Relaxed structures from a DFT study of one NO molecule in organosilicate glass (SiCOH) with one methyl group to each Si (modelled as Si22C22O33H66)

They can include metastable forms, forms that only their symmetry keeps from distorting, and reference structures, such as a clean host or a free molecule. Many lattices were held, and may come from another functional. Learned potentials proposed many of the starting structures, and made any amorphous part.

A cell of the film (22 C, 66 H, 33 O and 22 Si atoms), relaxed in r2SCAN+rVV10:
143
Lattice="11.9226 0.101 -0.072 0.0994 11.7058 -0.0318 -0.0716 -0.0326 11.9666" pbc="T T T"
O 2.18 3.64 0.09
O 0.769 1.401 0.235
O 6.14 0.244 0.445
Si 4.554 0.608 0.507
O 4.384 2.21 0.512
Si 3.668 3.652 0.753
Si 10.034 10.59 0.837
O 6.957 4.576 1.078
H 3.065 8.826 1.118
O 8.43 10.637 1.135
O 10.537 0.358 1.166
H 4.7 8.155 1.216
H 3.305 7.08 1.316
H 8.021 7.448 1.425
Si 11.754 1.38 1.488
H 0.121 5.628 1.456
H 8.407 2.047 1.605
C 3.681 8.065 1.611
H 11.919 9.251 1.639
Si 7.265 11.635 1.662
O 11.108 2.843 1.759
H 10.415 8.331 1.76
C 10.855 9.323 1.894
O 4.05 11.703 1.853
O 9.28 4.633 2.284
Si 7.757 5.182 2.35
C 7.851 1.495 2.367
C 7.726 7.022 2.387
C 3.627 4.048 2.55
C 0.045 5.365 2.517
H 6.718 7.379 2.617
H 7.049 2.149 2.726
Si 10.751 4.111 2.701
H 3.264 5.064 2.732
O 6.356 10.879 2.805
H 1.324 11.406 2.817
H 1.039 5.067 2.86
C 0.8 0.696 3.013
H 4.644 3.996 2.955
H 11.672 6.364 2.997
H 10.774 9.582 2.956
H 2.994 3.354 3.113
H 8.534 1.309 3.204
H 1.634 1.374 3.221
H 8.395 7.415 3.161
Si 4.801 11.206 3.225
Si 3.672 8.327 3.44
O 7.024 4.548 3.667
H 1.232 8.516 3.789
O 4.053 9.89 3.77
H 0.165 0.664 3.905
O 4.839 7.394 4.113
H 5.082 1.741 4.196
O 10.769 3.594 4.25
H 1.832 6.921 4.282
C 2.06 7.991 4.279
C 4.635 0.807 4.55
H 3.6 1.019 4.841
H 11.572 7.576 5.18
Si 7.222 4.824 5.261
H 2.098 8.324 5.323
H 5.177 0.493 5.448
H 9.817 7.336 5.381
O 8.804 4.738 5.592
O 6.776 6.351 5.579
Si 5.417 7.235 5.627
Si 10.167 3.869 5.736
H 6.389 9.472 5.657
C 10.754 7.556 5.905
H 9.244 1.602 5.993
H 5.208 3.608 5.974
H 6.648 2.582 6.098
H 0.174 11.343 6.105
C 6.268 3.598 6.244
H 1.931 11.218 6.237
H 10.672 8.552 6.352
C 5.805 8.879 6.37
O 4.28 6.404 6.454
C 9.842 2.281 6.611
O 11.199 4.799 6.587
H 4.891 9.437 6.604
C 1.025 11.538 6.766
H 10.763 1.762 6.885
H 0.993 0.913 6.959
Si 11.022 6.294 7.219
H 6.352 3.842 7.309
H 6.401 8.767 7.28
H 9.284 2.476 7.533
H 3.789 1.136 7.604
H 2.29 4.358 7.766
H 3.914 3.679 7.989
Si 3.944 6.147 8.025
O 0.998 9.017 8.015
H 8.371 11.265 8.105
O 9.738 6.28 8.231
O 0.442 6.462 8.176
H 4.876 11.519 8.217
C 3.237 4.477 8.303
Si 0.862 10.599 8.343
C 4.254 0.739 8.513
O 2.916 7.3 8.521
H 5.007 1.462 8.846
Si 1.36 7.645 8.811
O 5.332 6.343 8.85
O 11.346 10.981 8.981
O 9.96 8.746 9.089
O 7.632 7.546 9.229
C 8.522 11.242 9.19
H 3.037 4.338 9.371
Si 9.23 7.313 9.378
H 5.207 9.459 9.388
O 2.056 10.983 9.378
H 5.992 3.646 9.521
H 8.501 0.57 9.574
Si 10.029 10.282 9.634
H 7.631 10.8 9.649
H 11.182 2.809 9.669
H 0.186 4.217 9.709
Si 2.997 0.448 9.828
Si 6.176 7.263 9.892
H 7.676 3.845 10.038
O 2.177 1.827 10.092
C 11.75 3.513 10.288
C 5.339 8.847 10.287
C 6.66 3.624 10.387
C 1.151 7.83 10.632
H 4.346 8.675 10.712
H 6.655 2.612 10.805
H 0.149 8.157 10.921
H 11.064 3.944 11.025
C 9.669 6.655 11.043
H 1.861 8.585 10.988
H 5.919 9.433 11.009
H 10.74 6.439 11.098
Si 1.213 2.543 11.193
O 6.4 6.378 11.241
H 1.376 6.89 11.15
O 10.199 10.19 11.247
O 3.815 11.658 11.173
H 9.128 5.73 11.263
Si 6.1 4.836 11.659
H 9.427 7.378 11.827
O 4.492 4.713 11.915

A cell of the film with one added NO (22 C, 66 H, 1 N, 34 O and 22 Si atoms, net moment 1 μB), relaxed in r2SCAN+rVV10:
145
Lattice="12.3945 -0.1529 0.0934 -0.1521 12.0076 0.1371 0.0972 0.1353 11.3159" pbc="T T T"
H 4.481 3.755 0.101
H 4.95 2.056 0.25
H 11.805 2.758 0.342
H 6.164 3.335 0.425
H 11.249 10.875 0.379
C 5.369 11.099 0.407
H 1.08 0.788 0.504
Si 0.079 5.261 0.484
H 5.042 10.056 0.489
Si 7.214 11.23 0.504
C 5.129 3.06 0.645
H 7.585 1.646 0.689
C 5.695 6.762 0.744
H 4.646 6.463 0.862
H 9.179 3.497 0.996
H 9.774 7.221 0.964
H 2.528 1.634 1.051
H 8.431 5.093 1.141
C 9.148 8.113 1.073
H 2.382 11.874 1.066
C 1.923 0.734 1.199
O 1.503 5.022 1.242
H 6.317 6.009 1.239
C 0.759 8.755 1.151
H 1.187 9.761 1.179
H 4.902 11.669 1.219
H 5.823 7.704 1.29
H 12.101 8.678 1.535
H 9.742 8.877 1.586
C 8.852 4.259 1.712
O 11.378 5.516 1.712
H 8.313 7.872 1.737
H 1.27 8.15 1.908
O 7.687 10.831 2.016
H 8.058 3.836 2.331
Si 4.759 3.178 2.444
H 3.891 8.913 2.452
O 3.291 3.821 2.686
Si 10.282 4.837 2.712
Si 2.142 4.945 2.723
H 9.165 1.531 2.776
Si 1.321 0.647 2.937
O 2.774 6.379 3.106
O 4.745 1.718 3.17
O 5.865 4.112 3.189
O 0.531 2.017 3.285
O 10.004 10.607 3.266
O 0.158 11.404 3.254
Si 8.477 11.186 3.381
O 10.963 3.573 3.484
C 3.978 8.894 3.544
C 8.631 0.992 3.564
H 7.608 1.385 3.614
H 11.633 8.082 3.658
O 1.033 4.549 3.831
O 9.876 5.963 3.809
H 4.974 9.27 3.802
H 3.232 9.586 3.95
O 2.565 0.433 3.97
Si 12.381 3.163 4.175
Si 3.725 7.18 4.16
Si 11.37 10.5 4.159
O 5.151 6.404 4.291
Si 3.916 1.173 4.478
H 9.137 1.231 4.505
Si 5.974 5.034 4.519
C 11.842 8.75 4.497
H 0.516 8.836 4.639
O 7.705 10.411 4.593
O 7.52 5.358 4.77
O 8.37 7.87 4.787
H 5.222 11.229 4.948
Si 8.813 6.321 4.983
C 4.99 0.034 5.433
O 3.465 2.451 5.393
H 11.288 8.368 5.36
O 3.018 7.176 5.621
Si 7.999 9.204 5.643
O 11.091 11.3 5.569
H 5.859 0.573 5.829
O 5.403 4.217 5.798
C 12.177 2.841 5.968
H 11.651 1.892 6.115
H 0.213 6.119 6.125
H 5.676 8.582 6.167
H 0.761 2.926 6.358
Si 4.064 3.542 6.444
H 4.295 11.602 6.412
H 11.611 3.64 6.457
O 9.299 9.605 6.542
O 2.941 4.697 6.628
C 9.487 6.044 6.672
C 6.553 8.915 6.731
H 8.756 0.615 6.8
H 9.74 4.99 6.829
Si 2.526 6.252 6.873
H 10.38 6.644 6.864
Si 10.298 10.834 6.918
O 1.615 0.371 7.051
C 0.707 6.405 7.06
H 3.742 9.62 7.159
H 0.431 7.441 7.288
H 6.283 9.814 7.295
H 8.745 6.323 7.43
C 9.49 0.222 7.512
H 6.793 8.142 7.467
H 10.131 1.05 7.832
H 4.517 1.61 7.894
H 0.325 5.775 7.869
H 2.116 9.682 7.858
C 4.468 2.694 8.037
O 11.408 10.277 7.969
N 1.579 0.808 8.129
C 3.183 9.628 8.098
H 6.343 5.703 8.241
O 3.316 6.768 8.198
H 5.431 3.023 8.435
H 8.788 11.866 8.527
H 3.447 10.534 8.655
H 3.707 2.895 8.798
Si 3.548 8.12 9.085
C 6.176 5.523 9.309
H 5.203 5.034 9.405
Si 11.346 9.795 9.524
O 5.077 8.127 9.619
H 6.949 4.83 9.662
O 9.985 8.938 9.738
O 0.249 9.005 9.663
O 7.664 7.782 10.052
H 0.478 3.575 10.182
H 7.765 1.388 10.282
Si 6.19 7.109 10.259
H 11.169 3.895 10.387
O 2.579 8.036 10.393
H 10.561 11.941 10.407
H 12.326 11.827 10.464
C 11.397 11.271 10.632
Si 8.701 8.831 10.731
O 0.349 6.64 10.777
Si 1.013 8.13 10.803
O 8.003 10.305 10.787
H 5.088 11.619 10.769
C 12.082 3.727 10.969
C 8.075 1.062 11.281
H 9.168 1.108 11.331

A cell of the film with one added NO (22 C, 66 H, 1 N, 34 O and 22 Si atoms, net moment 1 μB), relaxed in r2SCAN+rVV10:
145
Lattice="12.3945 -0.1529 0.0934 -0.1521 12.0076 0.1371 0.0972 0.1353 11.3159" pbc="T T T"
H 4.467 3.758 0.099
H 4.941 2.061 0.248
H 11.79 2.773 0.367
H 6.154 3.344 0.408
H 11.238 10.868 0.382
C 5.367 11.089 0.408
H 1.047 0.798 0.511
Si 0.076 5.274 0.5
H 5.04 10.046 0.489
Si 7.212 11.225 0.5
C 5.122 3.067 0.639
H 7.566 1.643 0.68
C 5.69 6.753 0.735
H 4.64 6.453 0.849
H 2.496 1.657 1.037
H 9.186 3.497 1.011
H 9.774 7.217 0.956
H 2.368 11.897 1.039
C 9.147 8.107 1.066
C 1.904 0.748 1.189
O 1.504 5.028 1.25
H 8.442 5.096 1.153
H 6.31 6 1.231
C 0.767 8.769 1.153
H 1.197 9.775 1.175
H 4.9 11.658 1.22
H 5.815 7.695 1.281
H 12.11 8.696 1.541
H 9.737 8.87 1.581
C 8.86 4.261 1.725
O 11.383 5.531 1.735
H 8.31 7.862 1.729
H 1.28 8.166 1.909
O 7.693 10.829 2.01
H 8.064 3.84 2.344
Si 4.766 3.189 2.44
H 3.904 8.923 2.469
O 3.298 3.83 2.691
Si 10.291 4.834 2.728
Si 2.147 4.953 2.729
H 9.166 1.53 2.77
Si 1.334 0.646 2.937
O 2.779 6.387 3.109
O 4.762 1.734 3.173
O 5.874 4.131 3.174
O 0.56 2.017 3.313
O 10.014 10.611 3.253
O 0.168 11.407 3.262
Si 8.485 11.184 3.373
O 10.98 3.562 3.478
C 8.633 0.989 3.558
H 7.61 1.379 3.609
C 3.984 8.9 3.561
H 11.63 8.083 3.661
O 1.042 4.556 3.84
O 9.886 5.945 3.841
H 4.978 9.276 3.827
O 2.597 0.414 3.941
H 3.236 9.592 3.964
Si 0 3.318 4.092
Si 3.73 7.184 4.168
Si 11.373 10.503 4.157
O 5.157 6.409 4.299
Si 3.932 1.166 4.471
H 9.14 1.229 4.499
Si 5.976 5.034 4.517
C 11.843 8.753 4.498
H 0.518 8.837 4.636
O 7.719 10.405 4.585
O 7.519 5.354 4.788
O 8.378 7.864 4.795
H 5.264 11.242 4.93
Si 8.815 6.314 5.003
C 5.021 0.037 5.42
O 3.451 2.43 5.395
H 11.291 8.373 5.364
O 3.021 7.169 5.629
Si 8.005 9.202 5.643
O 11.082 11.302 5.565
H 5.882 0.585 5.82
O 5.393 4.201 5.779
C 12.179 2.857 5.98
H 11.717 1.877 6.135
H 0.21 6.107 6.114
H 5.679 8.58 6.16
H 0.757 3.02 6.386
Si 4.058 3.528 6.437
H 11.552 3.622 6.447
H 4.328 11.595 6.395
O 9.298 9.606 6.549
O 2.936 4.683 6.622
C 9.477 6.046 6.699
C 6.553 8.919 6.725
H 8.759 0.621 6.799
H 9.714 4.991 6.87
Si 2.521 6.238 6.873
H 10.378 6.636 6.887
Si 10.298 10.837 6.919
N 1.706 0.38 7.024
C 0.702 6.393 7.05
H 3.73 9.604 7.146
H 0.427 7.43 7.274
H 6.279 9.821 7.281
C 9.491 0.227 7.513
H 8.737 6.345 7.451
H 6.792 8.152 7.468
H 10.136 1.053 7.832
H 2.104 9.651 7.848
H 4.465 1.598 7.899
H 0.315 5.766 7.86
C 4.474 2.685 8.03
O 11.41 10.281 7.969
O 1.48 0.827 8.078
C 3.173 9.609 8.086
H 6.355 5.69 8.235
O 3.302 6.748 8.205
H 5.464 2.975 8.391
H 8.788 11.872 8.527
H 3.43 10.518 8.639
H 3.748 2.93 8.812
Si 3.542 8.105 9.082
C 6.187 5.51 9.303
H 5.218 5.013 9.398
Si 11.343 9.797 9.524
O 5.074 8.113 9.607
H 6.964 4.824 9.659
O 9.984 8.934 9.732
O 0.249 9.011 9.665
O 7.661 7.779 10.046
H 0.454 3.583 10.198
H 7.751 1.381 10.274
Si 6.19 7.098 10.25
H 11.148 3.91 10.416
O 2.577 8.036 10.392
H 10.538 11.93 10.416
H 12.302 11.838 10.467
C 11.382 11.27 10.636
Si 8.699 8.826 10.725
O 0.343 6.65 10.79
Si 1.013 8.138 10.807
O 8.001 10.3 10.782
H 5.084 11.61 10.77
C 12.065 3.74 10.991
C 8.062 1.059 11.274
H 9.155 1.114 11.325

A cell of the film with one added NO (22 C, 66 H, 1 N, 34 O and 22 Si atoms, net moment 1 μB), relaxed in r2SCAN+rVV10:
145
Lattice="12.3945 -0.1529 0.0934 -0.1521 12.0076 0.1371 0.0972 0.1353 11.3159" pbc="T T T"
H 9.144 0.974 0.084
H 4.526 3.748 0.14
H 5.024 2.058 0.284
H 11.778 2.729 0.347
H 11.395 10.915 0.306
C 5.421 11.119 0.316
H 5.096 10.073 0.357
H 1.129 0.719 0.489
H 6.212 3.357 0.49
Si 0.043 5.235 0.501
Si 7.26 11.252 0.498
H 7.638 1.667 0.693
C 5.179 3.061 0.69
C 5.75 6.692 0.734
H 4.709 6.36 0.836
H 9.162 3.43 1.04
H 9.779 7.205 0.999
H 2.525 1.641 1.054
H 8.447 5.045 1.121
C 9.171 8.109 1.1
C 0.849 8.742 1.127
H 1.35 9.715 1.13
H 4.918 11.665 1.122
H 2.458 11.88 1.111
C 1.955 0.719 1.206
O 1.48 4.988 1.233
H 6.387 5.966 1.249
H 5.837 7.644 1.271
H 12.199 8.753 1.502
H 9.776 8.862 1.615
C 8.838 4.219 1.726
O 11.36 5.482 1.749
H 8.326 7.887 1.761
H 1.31 8.12 1.901
O 7.651 10.851 2.033
H 8.022 3.833 2.342
H 3.942 8.855 2.3
Si 4.757 3.159 2.479
O 3.283 3.807 2.672
Si 10.25 4.814 2.741
Si 2.125 4.921 2.712
H 9.147 1.555 2.795
Si 1.301 0.641 2.925
O 2.745 6.362 3.087
O 4.711 1.688 3.183
O 0.47 2 3.225
O 9.988 10.632 3.24
O 0.155 11.381 3.22
O 5.836 4.077 3.281
C 3.983 8.891 3.394
Si 8.462 11.206 3.387
H 11.57 8.068 3.537
C 8.621 1.009 3.584
O 10.925 3.577 3.558
H 7.601 1.406 3.654
H 4.965 9.287 3.676
H 3.216 9.596 3.734
O 1.017 4.515 3.816
O 9.803 5.956 3.801
O 2.509 0.458 4.007
Si 3.707 7.212 4.092
Si 11.359 10.475 4.114
Si 12.367 3.133 4.173
O 5.124 6.425 4.263
C 11.803 8.708 4.392
Si 3.876 1.181 4.502
H 9.139 1.238 4.521
H 0.478 8.766 4.519
Si 5.921 5.055 4.573
O 7.713 10.432 4.613
O 8.3 7.865 4.761
O 7.466 5.359 4.854
Si 8.767 6.327 4.993
H 5.089 11.181 5.067
H 11.251 8.313 5.249
O 3.444 2.484 5.382
C 4.926 0.053 5.497
O 2.991 7.304 5.548
O 11.108 11.235 5.549
Si 7.985 9.199 5.637
H 5.836 0.576 5.816
O 5.297 4.314 5.877
C 12.225 2.745 5.96
H 11.451 1.986 6.108
H 0.126 6.296 6.08
H 0.778 2.498 6.242
H 5.65 8.657 6.166
Si 3.907 3.646 6.42
O 2.759 4.791 6.413
H 11.971 3.632 6.547
O 9.316 9.532 6.518
H 4.242 11.724 6.529
O 7.646 2.817 6.716
C 9.502 6.093 6.663
C 6.542 8.939 6.735
H 8.748 0.448 6.794
H 9.88 5.073 6.788
Si 2.456 6.352 6.764
H 10.323 6.79 6.85
Si 10.332 10.747 6.899
C 0.653 6.598 6.992
H 0.418 7.65 7.188
H 3.806 9.639 7.233
H 6.309 9.831 7.325
H 8.751 6.268 7.443
H 6.754 8.135 7.447
C 9.509 0.115 7.507
H 10.12 0.978 7.79
N 7.873 2.977 7.848
H 0.268 6.01 7.832
H 2.174 9.69 7.922
O 11.448 10.169 7.928
C 4.095 2.918 8.103
O 3.31 6.734 8.097
H 3.349 2.127 8.238
H 6.526 5.639 8.247
C 3.238 9.6 8.165
H 5.085 2.48 8.266
H 8.835 11.76 8.539
H 3.518 10.463 8.779
H 3.921 3.671 8.877
Si 3.571 8.026 9.063
C 6.434 5.452 9.324
H 5.572 4.799 9.468
Si 11.407 9.757 9.502
O 5.1 7.974 9.587
H 7.327 4.91 9.653
O 0.311 8.971 9.655
O 10.046 8.916 9.775
O 7.69 7.825 10.067
H 0.412 3.576 10.17
H -0.003 11.996 10.218
H 7.889 1.41 10.291
Si 6.269 7.044 10.254
H 10.623 11.921 10.348
H 11.102 3.876 10.423
O 2.599 7.888 10.364
C 11.484 11.276 10.549
H 5.18 11.665 10.673
O 0.302 6.621 10.802
Si 1.046 8.073 10.796
Si 8.751 8.839 10.756
O 8.095 10.332 10.809
C 12.029 3.709 10.981
C 8.149 1.077 11.303

A cell of the film with one added NO (22 C, 66 H, 1 N, 34 O and 22 Si atoms, net moment 1 μB), relaxed in r2SCAN+rVV10:
145
Lattice="12.3945 -0.1529 0.0934 -0.1521 12.0076 0.1371 0.0972 0.1353 11.3159" pbc="T T T"
H 4.562 3.774 0.148
H 5.03 2.074 0.276
H 11.361 10.911 0.299
C 5.402 11.115 0.323
H 11.801 2.738 0.379
H 5.074 10.071 0.375
H 1.12 0.738 0.472
H 6.237 3.351 0.506
Si 0.052 5.249 0.517
Si 7.244 11.241 0.477
H 7.632 1.66 0.648
C 5.198 3.07 0.695
C 5.746 6.7 0.749
H 4.7 6.387 0.864
H 2.514 1.66 1.042
H 9.796 7.215 0.982
H 9.182 3.423 1.062
H 8.46 5.036 1.122
C 9.178 8.113 1.084
C 0.83 8.764 1.126
H 1.324 9.74 1.124
H 4.914 11.669 1.133
H 2.448 11.899 1.095
C 1.945 0.737 1.19
O 1.49 5.012 1.248
H 6.377 5.959 1.25
H 5.86 7.647 1.291
H 12.181 8.767 1.508
H 9.778 8.874 1.592
C 8.851 4.218 1.738
O 11.368 5.495 1.764
H 8.342 7.883 1.752
H 1.302 8.148 1.899
O 7.659 10.849 2.008
H 3.987 8.845 2.341
H 8.035 3.835 2.355
Si 4.765 3.155 2.482
O 3.296 3.813 2.67
Si 2.141 4.93 2.724
H 9.153 1.538 2.77
Si 10.256 4.829 2.754
Si 1.289 0.655 2.909
O 2.77 6.365 3.105
O 4.704 1.678 3.172
O 0.464 2.018 3.213
O 9.98 10.611 3.241
O 0.136 11.399 3.197
O 5.849 4.056 3.298
C 4.03 8.875 3.434
Si 8.457 11.196 3.371
C 8.625 0.999 3.563
H 7.608 1.401 3.633
O 10.933 3.603 3.585
H 11.586 8.07 3.552
H 5.016 9.261 3.717
O 1.036 4.52 3.83
O 9.798 5.978 3.802
H 3.27 9.585 3.778
O 2.493 0.465 3.993
Si 3.734 7.196 4.123
Si 11.36 10.481 4.106
Si 12.378 3.143 4.181
O 5.139 6.39 4.307
C 11.826 8.721 4.396
Si 3.865 1.176 4.491
H 9.145 1.232 4.498
H 0.505 8.79 4.508
Si 5.943 5.021 4.598
O 7.692 10.423 4.588
O 8.258 7.853 4.773
O 7.489 5.326 4.877
Si 8.767 6.328 5.005
H 5.066 11.17 5.047
H 11.29 8.33 5.265
O 3.443 2.485 5.37
C 4.902 0.037 5.484
O 11.113 11.25 5.537
O 3.008 7.286 5.573
Si 7.972 9.205 5.63
H 5.809 0.553 5.819
O 5.334 4.262 5.901
C 12.246 2.734 5.965
H 11.49 1.955 6.104
H 0.156 6.264 6.101
H 0.807 2.505 6.243
H 5.654 8.645 6.222
Si 3.931 3.608 6.438
O 2.809 4.778 6.467
O 9.32 9.541 6.483
H 4.207 11.7 6.506
H 11.97 3.608 6.563
N 7.53 2.654 6.678
C 9.523 6.119 6.668
H 8.727 0.444 6.765
H 9.934 5.112 6.791
Si 2.483 6.339 6.797
H 10.323 6.841 6.846
C 6.548 8.978 6.76
Si 10.327 10.758 6.88
C 0.677 6.568 7.016
H 0.436 7.619 7.209
H 3.805 9.661 7.245
H 6.303 9.897 7.301
C 9.491 0.121 7.481
H 8.774 6.27 7.455
H 6.789 8.22 7.512
O 7.955 3.2 7.616
H 10.091 0.992 7.761
H 0.289 5.981 7.855
H 2.166 9.7 7.917
O 11.436 10.181 7.918
C 4.122 2.822 8.097
O 3.327 6.752 8.126
H 3.415 1.99 8.183
H 6.466 5.663 8.246
C 3.228 9.621 8.172
H 5.13 2.427 8.254
H 8.819 11.765 8.514
H 3.494 10.491 8.783
H 3.902 3.527 8.903
Si 3.569 8.056 9.081
C 6.338 5.469 9.317
H 5.429 4.875 9.431
Si 11.389 9.76 9.491
O 5.094 8.023 9.62
O 0.291 8.973 9.649
H 7.184 4.858 9.652
O 10.027 8.916 9.749
O 7.688 7.793 10.066
H 7.85 1.387 10.248
H 0.426 3.581 10.195
H -0.019 11.989 10.224
Si 6.245 7.053 10.264
H 10.608 11.926 10.334
O 2.587 7.918 10.375
H 11.113 3.873 10.453
C 11.462 11.275 10.543
Si 8.739 8.828 10.74
H 5.149 11.656 10.682
O 0.302 6.631 10.811
Si 1.031 8.09 10.798
O 8.062 10.311 10.786
C 12.044 3.715 11.007
C 8.13 1.064 11.257
H 9.223 1.097 11.333

A cell of the film with one added NO (22 C, 66 H, 1 N, 34 O and 22 Si atoms, net moment 1 μB), relaxed in r2SCAN+rVV10:
145
Lattice="12.3945 -0.1529 0.0934 -0.1521 12.0076 0.1371 0.0972 0.1353 11.3159" pbc="T T T"
H 4.584 3.801 0.137
H 4.997 2.085 0.249
H 11.824 2.751 0.346
H 11.324 10.922 0.309
H 5.035 10.088 0.432
C 5.374 11.127 0.355
H 1.114 0.727 0.476
H 6.245 3.321 0.488
Si 0.08 5.259 0.508
Si 7.218 11.241 0.489
H 7.635 1.654 0.677
C 5.198 3.072 0.676
C 5.716 6.793 0.774
H 4.667 6.499 0.905
H 2.523 1.63 1.039
H 9.21 3.445 1.036
H 9.788 7.226 0.972
H 8.461 5.045 1.122
C 9.164 8.119 1.077
H 2.431 11.868 1.098
C 1.94 0.715 1.192
C 0.764 8.776 1.154
H 1.209 9.775 1.171
H 4.9 11.704 1.157
O 1.505 5.012 1.259
H 6.341 6.036 1.261
H 5.858 7.734 1.319
H 12.106 8.722 1.53
H 9.759 8.884 1.585
C 8.872 4.226 1.724
O 11.387 5.51 1.745
H 8.331 7.881 1.747
H 1.26 8.172 1.921
O 7.652 10.846 2.013
H 8.067 3.822 2.343
Si 4.781 3.155 2.466
H 3.928 8.889 2.451
O 3.325 3.833 2.673
Si 10.277 4.844 2.737
Si 2.157 4.935 2.734
H 9.163 1.535 2.793
Si 1.287 0.653 2.913
O 2.774 6.374 3.123
O 4.701 1.678 3.152
O 0.476 2.026 3.205
O 0.125 11.408 3.216
O 5.89 4.035 3.271
O 9.971 10.609 3.251
Si 8.447 11.192 3.377
C 4.011 8.873 3.543
C 8.612 0.997 3.57
H 7.593 1.401 3.608
O 10.954 3.622 3.574
H 11.581 8.074 3.603
O 1.064 4.516 3.849
O 9.821 6 3.781
H 5.005 9.251 3.804
H 3.261 9.563 3.945
O 2.496 0.463 3.993
Si -0.004 3.3 4.087
Si 11.347 10.492 4.125
Si 3.754 7.16 4.162
O 5.176 6.37 4.268
C 11.821 8.738 4.437
Si 3.87 1.179 4.477
H 9.105 1.226 4.521
H 0.501 8.815 4.545
Si 5.979 5.002 4.571
O 7.675 10.417 4.589
O 8.274 7.857 4.782
O 7.525 5.316 4.853
Si 8.79 6.332 4.988
H 5.074 11.172 4.996
H 11.292 8.356 5.315
C 4.93 0.037 5.446
O 3.453 2.487 5.361
O 11.086 11.274 5.546
O 3.069 7.158 5.632
Si 7.962 9.206 5.636
H 5.853 0.547 5.749
O 5.371 4.244 5.868
C 12.243 2.725 5.959
H 11.499 1.933 6.085
H 0.223 6.165 6.128
H 0.808 2.51 6.244
H 5.641 8.627 6.216
Si 4.023 3.542 6.465
O 9.295 9.568 6.501
H 4.265 11.698 6.484
H 11.946 3.587 6.562
C 9.555 6.112 6.648
O 2.902 4.693 6.679
H 10.007 5.118 6.744
H 8.76 0.55 6.801
H 10.334 6.854 6.842
C 6.534 8.954 6.758
Si 2.535 6.266 6.891
Si 10.305 10.785 6.893
C 0.719 6.475 7.053
H 0.468 7.527 7.234
H 3.742 9.652 7.193
H 6.287 9.862 7.317
H 8.805 6.222 7.44
C 9.497 0.159 7.51
O 7.741 3.046 7.524
H 6.781 8.185 7.497
H 10.136 0.99 7.827
H 5.082 1.8 7.818
H 0.312 5.893 7.886
H 2.115 9.71 7.894
O 11.417 10.201 7.924
C 4.374 2.612 8.015
N 8.681 3.352 8.141
C 3.183 9.653 8.132
O 3.326 6.789 8.213
H 6.353 5.694 8.284
H 3.446 2.161 8.387
H 8.801 11.797 8.525
H 3.451 10.554 8.695
H 4.794 3.234 8.805
Si 3.553 8.136 9.107
C 6.146 5.538 9.349
H 5.141 5.113 9.418
Si 11.363 9.777 9.495
O 5.081 8.151 9.645
H 6.864 4.807 9.735
O 9.998 8.935 9.742
O 0.261 8.989 9.662
O 7.672 7.787 10.06
H 0.458 3.606 10.172
H -0.049 12.003 10.24
H 7.79 1.396 10.271
Si 6.194 7.129 10.283
H 10.579 11.942 10.342
H 11.146 3.901 10.425
O 2.586 8.032 10.415
C 11.431 11.289 10.554
Si 8.715 8.833 10.736
H 5.116 11.651 10.709
O 0.35 6.642 10.806
Si 1.018 8.13 10.817
O 8.019 10.308 10.789
C 12.074 3.734 10.983
C 8.105 1.063 11.266
H 9.2 1.09 11.305
